First-principles data

Calculations on the reaction Br2 + SiH2(SiH3)2 → SiH3Br + SiH2Br(SiH3) in aqueous solution (1 M undissociated species in pure water, implicit solvent only) with r2SCAN-D4/SMD//B3LYP-D4 (remark: checked against only a few measurements) yield a Gibbs energy of reaction at 25 °C of -264.9 kJ/mol.

With LC-ωPBE-D3(BJ)/SMD//B3LYP-D4, we obtain for the reaction HF + Si(OH)3(OSiF3) → SiF3(OH) + SiF(OH)3 in aqueous solution (1 M undissociated species in pure water, implicit solvent only) (remark: checked against only a few measurements; the continuum hydrates HF too weakly) a Gibbs energy of reaction at 25 °C of -32.0 kJ/mol.